{"formula": "ZrNiGeSi", "sg": "Pmn2_1, #31", "xc": "DFT-PBEsol", "enthalpy of formation [eV atom⁻¹]": -0.60}
{"formula": "wurtzite cadmium telluride", "case": "biaxial ε∥ = -2%, (11-20) plane", "xc": "SevenNet-l3i5+D3(BJ) (machine-learned potential)", "energy difference ΔE with respect to the unstrained lattice [meV/atom]": 3.859, "mean biaxial stress (tension positive) [GPa]": -0.821}